Computed values

Crystal & Symmetry & Case & Theory & Remark & Result \\
\hline
In2GaP3 & Imm2 & +0.8% uniaxial strain along [010] & PBEsol & - & directional harmonic mean hole mass ⟨1/mh*⟩⁻¹ 0.145 mₑ; strain-induced change in total energy 0.461 meV atom⁻¹; uniaxial stress (tension positive) 0.802 GPa \\
Li4TaBiNb2O12 & #146 & uniaxially strained by +1.5% along [0001] & PBEsol & doubtful & directional harmonic mean hole mass ⟨1/mh*⟩⁻¹ 2.117 mₑ \\
FeC2N2Te2 & #12 & - & rev-vdW-DF2 & - & directional harmonic mean hole mass ⟨1/mh*⟩⁻¹ 2.059 mₑ \\
SrPbHfTiO6 & Pmmm & +3% biaxial strain in the (001) plane, other dimensions held & PBEsol & - & directional harmonic mean hole mass ⟨1/mh*⟩⁻¹ 0.502 mₑ; strain-induced change in total energy 27.45 meV atom⁻¹; mean in-plane stress σ∥ (positive = tensile) 10.98 GPa \\
LiScBr4 & #65 & - & r2SCAN & - & directional harmonic mean hole mass ⟨1/mh*⟩⁻¹ 1.279 mₑ \\
BaPbSn2O6 & #123 & - & revPBE+D3 & doubtful & directional harmonic mean hole mass ⟨1/mh*⟩⁻¹ 1.545 mₑ \\
Pb2YTaS6 & #12 & cell parameters taken from Pb2BiTaS6 & PBE & doubtful & directional harmonic mean hole mass ⟨1/mh*⟩⁻¹ 0.685 mₑ \\
ordered K0.5Na0.5O4I & #166 & - & mBJ & doubtful & directional harmonic mean hole mass ⟨1/mh*⟩⁻¹ 5.715 mₑ \\